compound	space group	functional	mass density [g/cm³]	mean nearest-neighbour distance [Å]	unit-cell edge length a [Å]	c [Å]	avg. NN distance at the In site (4 neighbors) [Å]
ordered Ga0.5In0.5As0.5Sb0.5	P3m1	DFT (PBE)	5.299	2.637	4.385	21.52	2.737